Calculated properties

According to PET-OMAD-S (machine-learned potential), a (11-20)-oriented surface of InGaAsBi (No. 160) (film thickness 8.8 Å) has a surface formation energy of 0.41 J m⁻².

At the revPBE level, Fe2Co3PtNi2 (No. 160) (remark: doubtful: it includes the strain energy of another functional's geometry) shows a ΔHf of 0.03 eV per atom.

At the PBEsol level, VSnO4 (No. 65) shows an average DOS within approximately ±0.2 eV of the Fermi level of 0.339 states/eV per atom, a spin polarisation near the Fermi level of 99.99 % and a maximum site-projected spin moment of 0.796 Bohr magnetons.

According to LDA, an ultrathin sheet of MoPI (No. 186) (1 ML) (remark: doubtful) has a work function Φ of 3.70 eV.

According to r2SCAN, O_{F} in alpha-quartz BeF2 (x_O = 16.7%) (remark: doubtful: two programs disagree under PBEsol) has a per-atom volume change ΔV/V0 of 1.596 %.

According to RPBE, a (11-20)-oriented surface of LaY2LuO6 (No. 156) (film thickness 3.7 Å) (remark: doubtful: it includes the strain energy of another functional's geometry) has a surface formation energy of 0.94 J m⁻².

According to MACE-MPA-0 (machine-learned potential), BaSrHfTiO6 (F-43m) has a ΔHf of -3.38 eV per atom.

According to r2SCAN, In6Ga6As2PSb9 (No. 1) has a mean separation ⟨d⟩ between phosphorus and its 4 closest neighbors of 2.552 Å.